DFT results

HSE06 with spin-orbit coupling predicts that α-ZnP<sub>2</sub> (space group P4<sub>3</sub>2<sub>1</sub>2, tetragonal) has a Rashba character of the spin texture around the conduction band minimum in HSE06 of 0.00 %.